compound & symmetry & functional & remark & B$_{0}$ [GPa] \\
\hline
ZrAuAl5 & P4/mmm & PBEsol & - & 106 \\
Sr$_{3}$Ca$_{3}$GeO$_{8}$ & C2/m & PBEsol & - & 103 \\
Au2Cu2In & C2/m & SevenNet-l3i5 (machine-learned potential) & - & 102 \\
Cs$_{3}$AuCl$_{2}$ & I4/mmm & PBEsol & - & 13 \\
HfCuPtPd & Pmmm & SevenNet-l3i5 (machine-learned potential) & - & 183 \\
CdHgZnSe$_{3}$ & Imm2 & Stillinger-Weber (force field) & - & 57 \\
RuNi3Al4 & Im-3m & PBEsol & - & 185 \\
LiHfIrSn & F-43m & LDA & - & 179 \\
VCr3Se3S3 & P1 & PBEsol & not the ground state & 68 \\
HgP$_{2}$ & Pna2$_{1}$ & r²SCAN & - & 63 \\
LuInW$_{2}$O$_{8}$ & P-3m1 & PET-MAD-S 1.6 (machine-learned potential) & - & 32 \\
Ta$_{2}$HfAsP$_{2}$ & Amm2 & PBEsol & - & 181 \\
Cs$_{4}$KCuO$_{2}$S & P4/mmm & PBEsol & - & 23 \\
Ga$_{5}$P$_{4}$As & I-4m2 & PET-OMAD-S+D3(BJ) (machine-learned potential) & - & 81 \\
Sc2O2S & C2/c & r²SCAN & - & 143 \\
Ba$_{6}$MoWO$_{12}$ & R-3 & PET-OMat-S (machine-learned potential) & - & 80 \\